| Compound | Space group | Case | Functional | Remark | Result |
|---|---|---|---|---|---|
| Mo6WTa2 | C2/m | - | MACE-MPA-0 (machine-learned potential) | - | compression modulus 320 GPa |
| RhTlCs2Cl6 | Fm-3m | - | rSCAN | - | directionally averaged hole effective mass (harmonic mean) 3.754 m₀ |
| NaPrRuH6 | P4/nmm | - | PBEsol | - | magnetization M 0.22 μ_B/atom |
| WP (tungsten phosphide) | Fm-3m | - | HSE06 | doubtful: it includes the strain energy of another functional's geometry | enthalpy of formation 0.53 eV per atom |
| Ag7Cd | Fm-3m | - | r²SCAN | - | crystal density 10.23 g/cm^3; mean nearest-neighbour (NN) spacing 2.919 Å; lattice parameter a 8.257 Å; average distance from the Cd site to its 12 nearest neighbors 2.919 Å |
| Sr2Pt4SnGeSi2 | P-4m2 | at 4 GPa | PBEsol | - | DOS near E_F (about ±0.2 eV) 0.416 states/eV per atom |
| Na3Ba3As2Bi | P-62m | external pressure of 3 GPa | HSE06 | - | calculated electronic band gap 1.36 eV |
| SnCs2F2I4 | I4/mmm | - | PET-OMat-S (machine-learned potential) | - | mean atomic volume 43.7 Å^3/atom |
| Hf2Co3Si | P63/mmc | - | HSE06 | - | elastic tensor component C33 397.5 GPa; elastic tensor component C44 51.17 GPa; ν_H 0.301; speed of sound (longitudinal, polycrystalline) 5.324 km/s; speed of sound (shear waves, polycrystal) 2.841 km/s; elastic-constant Debye temperature T_D 398.5 K |
| C6H18BGaO | P2_1/c | external pressure of 0.5 GPa | revPBE0 | - | calculated electronic band gap 7.87 eV |
| FeCoZn | P3m1 | - | PBEsol | - | crystal density 8.817 g/cm^3; mean nearest-neighbour (NN) spacing 2.427 Å; lattice parameter a 3.987 Å; unit-cell parameter c 4.930 Å; average distance from the Zn site to its 14 nearest neighbors 2.615 Å |
| SrNiO3 | P63mc | - | HSE06 | - | calculated lowest direct band-gap energy E_dir 3.135 eV |